Ru4Nb5B [Cmcm]
functional: r²SCAN
net moment: 0.0 μB/atom

CoGeS4 [P-1]
functional: r2SCAN+rVV10
net moment: 0.0 μB/atom

HfInAuO5 [P42_12]
functional: r²SCAN
net moment: 0.0 μB/atom

W2ScGe [P-1]
functional: r²SCAN
net moment: 0.0 μB/atom

In2Si [P-3]
functional: r²SCAN
net moment: 0.0 μB/atom

Sc3GeSe2 [Immm]
functional: r²SCAN
net moment: 0.0 μB/atom

LiNaS [P4/nmm]
functional: HSE06
net moment: 0.0 μB/atom

TaY2S5 [P-1]
functional: r2SCAN+rVV10
net moment: 0.0 μB/atom

Ca5GeP2 [C2/c]
functional: r²SCAN
net moment: 0.0 μB/atom

ordered Ba0.5Ca0.5S [I4_1/amd]
functional: r²SCAN
net moment: 0.0 μB/atom

HfAsTe [Immm]
functional: r2SCAN+rVV10
net moment: 0.0 μB/atom

Ti2BaO4 [Pmmn]
functional: r2SCAN+U
net moment: 0.0 μB/atom

perovskite NiNaF3
functional: r²SCAN
net moment: 0.0 μB/atom
experimental value: NiNaF3 (phase not stated): saturation moment per atom 0.0118 μB (in a saturating field, 77 K, weak ferromagnetic moment of canted antiferromagnet)

TaBa2O5 [P2_1]
functional: r²SCAN
remark: the magnetic order is undecided
net moment: 0.0 μB/atom

Cu2NbO3 [P21/m]
functional: r²SCAN
net moment: 0.0 μB/atom

CoMnY2Si2 [P2_1/m]
functional: r²SCAN
net moment: 0.0 μB/atom

SrCuZnF7 [P21/c]
functional: r²SCAN
net moment: 0.0 μB/atom

Bi4Se5 [P-3m1]
functional: r²SCAN
net moment: 0.0 μB/atom

Au2Ca2O3 [C2/m]
functional: r²SCAN
net moment: 0.0 μB/atom

AlCo2W3 [P4/mmm]
functional: r²SCAN
net moment: 0.0 μB/atom

TiSiOF6 [R3m]
functional: r2SCAN+rVV10
net moment: 0.0 μB/atom

AlMn2TaC2 [P6_3/mmc]
functional: r²SCAN
net moment: 0.0 μB/atom

Mn4LuSi2 [P4_2/mnm]
functional: r²SCAN
net moment: 0.0 μB/atom

RhYLa2O6 [P2_1]
functional: r²SCAN
net moment: 0.0 μB/atom

Ti6Ge [R-3m]
functional: r²SCAN
net moment: 0.0 μB/atom

V3NaS6 [P-1]
functional: r²SCAN
net moment: 0.0 μB/atom

Nb5Co3 [P4/mmm]
functional: r²SCAN
net moment: 0.7 μB/atom

CrMg5As4 [Pm]
functional: r2SCAN+rVV10
net moment: 0.4 μB/atom

Ga6PdCr5 [Immm]
functional: r²SCAN
net moment: 0.4 μB/atom

VDyO4 [Pbcn]
functional: r²SCAN
remark: 4f moments left out
net moment: 0.0 μB/atom

P4O6 [I-4]
functional: r2SCAN+rVV10
net moment: 0.0 μB/atom

TaNi2Si [P6_3/mmc]
functional: r²SCAN
net moment: 0.0 μB/atom